Computed values

r²SCAN+rVV10 predicts that the HfO2(101) (tetragonal zirconia type)/Au(111) interface has an interlayer distance at the interface of 2.35 angstrom.